Simulation summary

Formula  System  Method  Remark  ¹⁷O quadrupolar coupling constant C_Q [MHz]  Asymmetry parameter of the nuclear quadrupole interaction
low-density amorphous structure of InGaZnO4 at 5.53 grams per cubic centimetre  O atom (neighbours Ga at 1.89 Å (which has 4 O), Zn at 1.89 Å (3 O), Zn at 2.08 Å (4 O), In at 2.28 Å (5 O); 2.64 Å from the defect) at an O vacancy holding one H (charge +1; as H on metal; the missing O was bonded to 2 In and 1 Zn; nearest metals In at 2.1 Å, In at 2.1 Å, Zn at 2.7 Å, Zn at 3.6 Å and Zn at 3.6 Å)  HSE06 on r²SCAN geometries  such values missed their lab check; a learned potential made the glass  2.31  0.72